Zr4Sn2CN [P-3m1]
functional: PBEsol
electrical resistivity at 300 K: 19.1 micro-ohm cm

AgAl7 [P-1]
functional: PBEsol
electrical resistivity at 300 K: 6.6 micro-ohm cm

TiRu2Al3 [P4/mmm]
functional: r2SCAN
electrical resistivity at 300 K: 24.2 micro-ohm cm

LaPd2Ga [R-3m], on the lattice of LaPd2Sn
functional: PBEsol
electrical resistivity at 300 K: 25.0 micro-ohm cm

NbPt3 [I4/mmm]
functional: PBEsol
electrical resistivity at 300 K: 15.5 micro-ohm cm

ordered Ba2As0.5P0.5 [P4/mmm]
functional: PBEsol
electrical resistivity at 300 K: 72.9 micro-ohm cm

WC-type molybdenum phosphide
functional: PBEsol
electrical resistivity at 300 K: 10.2 micro-ohm cm

WMoN [P2/m]
functional: r2SCAN
electrical resistivity at 300 K: 40.0 micro-ohm cm

Ti5TaAu2 [P-4m2]
functional: PBEsol
electrical resistivity at 300 K: 27.7 micro-ohm cm

ZrVW2 [P4/mmm]
functional: r2SCAN
electrical resistivity at 300 K: 27.7 micro-ohm cm

Mg3Al [Pm-3m]
functional: r2SCAN
electrical resistivity at 300 K: 5.6 micro-ohm cm

SrLaPd2 [P4/mmm]
functional: r2SCAN
electrical resistivity at 300 K: 18.4 micro-ohm cm

V2GaC [R-3m]
functional: PBEsol
electrical resistivity at 300 K: 20.1 micro-ohm cm

ScAlGa [Cmcm], fixed ScAlSi cell
functional: r2SCAN
electrical resistivity at 300 K: 20.8 micro-ohm cm

Au5Ag [P4/mmm]
functional: PBEsol
electrical resistivity at 300 K: 2.6 micro-ohm cm

La2TeS [P63/mmc]
functional: PBEsol
remark: doubtful
electrical resistivity at 300 K: 34.7 micro-ohm cm

YTiPO [P4/nmm], fixed YRuPO cell
functional: PBEsol
electrical resistivity at 300 K: 37.7 micro-ohm cm

Ti3WC4 [R-3m]
functional: r2SCAN
electrical resistivity at 300 K: 36.2 micro-ohm cm

LaPd2Ag3 [P6/mmm]
functional: PBEsol
electrical resistivity at 300 K: 12.8 micro-ohm cm

LaY4Cu [P4/mmm]
functional: PBEsol
electrical resistivity at 300 K: 94.5 micro-ohm cm

VWCN [Pmn21], on the lattice of NbWCN
functional: PBEsol
remark: doubtful
electrical resistivity at 300 K: 29.4 micro-ohm cm

ordered PdIn0.5Al0.5 [P6_3/mmc]
functional: PBEsol
electrical resistivity at 300 K: 7.2 micro-ohm cm

Zn3AlO4 [I-42m]
functional: r2SCAN
electrical resistivity at 300 K: 32.7 micro-ohm cm

ScPdGa5 [P4/mmm]
functional: PBEsol
electrical resistivity at 300 K: 16.3 micro-ohm cm

TaNb2C3 [P-6m2], fixed TaMo2C3 cell
functional: PBEsol
electrical resistivity at 300 K: 41.1 micro-ohm cm

ZrTiZn2Si4 [P4mm], fixed ZrTiCu2Si4 cell
functional: r2SCAN
electrical resistivity at 300 K: 43.3 micro-ohm cm

AlB2-type vanadium diboride [P6/mmm]
functional: PBEsol
electrical resistivity at 300 K: 7.4 micro-ohm cm
observed: resistivity = 23 μΩ cm (AlB2 type)

Zr3Au2In [P4/mmm]
functional: r2SCAN
electrical resistivity at 300 K: 35.0 micro-ohm cm

Ti2Ag2Cu2InAl [P-4m2]
functional: PBEsol
electrical resistivity at 300 K: 25.3 micro-ohm cm

TiV2Mo [F-43m]
functional: PBEsol
remark: doubtful
electrical resistivity at 300 K: 32.0 micro-ohm cm

NiMgGe [P4/nmm]
functional: r2SCAN
electrical resistivity at 300 K: 17.3 micro-ohm cm

IrLiIn2 [Fm-3m]
functional: PBEsol
electrical resistivity at 300 K: 9.0 micro-ohm cm